First-principles data

trigonal Sr6Pt2Pd [P-31m, #162] by MACE-MPA-0 (machine-learned potential) => E_f -0.59 eV/atom
rhombohedral In7Te10 [R32, #155], Mo(In) (site 1 of 3), 1/14 substitution by HSE06 (remark: doubtful: a missing or small moment may come from starting with too little spin, or none) => computed largest gap near E_F 1.098 eV, computed E_gap (HOMO-LUMO) 1.098 eV, net spin magnetisation per cell 1 Bohr magnetons, highest spin moment of any atom 0.930 Bohr magnetons